Computed values

1. potassium thallium silicide KTlSi (P6̄m2, No. 187): GAM atomic volume 34 Å3/atom
2. ordered SrSe₀.₂₅S₀.₇₅ (Cmmm, No. 65): LDA+SOC atomic volume 26 Å3/atom